Computed values

DFT (PBEsol) gives a B_{C} center (next to 2 Si and 2 Sn) in orthorhombic ordered Sn0.25Si0.75C (space group Amm2) (1 out of 16) (remark: doubtful) a total magnetization of the cell of 0.219 Bohr magnetons and a largest single-site spin moment (m_max) of 0.039 Bohr magnetons.
DFT (PBE) predicts that a Vac_{Li}× center in ferroelectric LiTaO3 (supercell size: 40 atoms) has a total magnetization of the cell of 1 Bohr magnetons and a largest single-site spin moment (m_max) of 0.118 Bohr magnetons.
r2SCAN+rVV10 gives a neutral Y vacancy (4-fold site) in LaY2LuO6 (space group Pm) (30-atom cell) a total magnetization of the cell of 3 Bohr magnetons and a largest single-site spin moment (m_max) of 0.565 Bohr magnetons.
DFT (PBEsol) predicts that a Si_{Al} center in orthorhombic AlNbO4 (space group Pnc2) (1 out of 4) has a total magnetization of the cell of 1 Bohr magnetons and a largest single-site spin moment (m_max) of 0.138 Bohr magnetons.
RPBE gives In substituting for Si in GeSi2O6 (space group C2) (1 in 8) a total magnetization of the cell of 1 Bohr magnetons and a largest single-site spin moment (m_max) of 0.168 Bohr magnetons.
PBE+D3(BJ) gives Fe substituting for Mo (site 3 of 4) in Mo4S7Se (space group P3m1) (1 in 16) a total magnetization of the cell of 2 Bohr magnetons and a largest single-site spin moment (m_max) of 1.688 Bohr magnetons.
DFT (PBE) gives a neutral F vacancy in VF2 (space group P42/mnm) (under +0.5% of biaxial strain in the (001) plane, 24-atom cell) a total magnetization of the cell of 24.94 Bohr magnetons and a largest single-site spin moment (m_max) of 3.405 Bohr magnetons.
DFT (PBEsol) predicts that a neutral Hf vacancy (site 1 of 2) in GeHf3O8 (space group P-4m2) (24-atom cell) has a total magnetization of the cell of 4 Bohr magnetons and a largest single-site spin moment (m_max) of 0.715 Bohr magnetons.